Calculated properties

According to DFT-r2SCAN, Zn₃In₂O₆ in R3m has a total magnetic moment per atom of 0.00 μB per atom.
According to r2SCAN+rVV10, Sr₄Mo₃O₁₀ in I4/mmm has a total magnetic moment per atom of 0.00 μB per atom.